{"formula": "zinc blende BAs", "case": "Cr_B, neutral defect with 3 unpaired electrons", "xc": "GGA-PBEsol", "remark": "from a small supercell, whose images affect the defect strongly; rough, as an atom is too loosely held to be harmonic", "force constant k of the Cr–As stretch (4 nearest As atoms) [eV/Å²]": 12.5}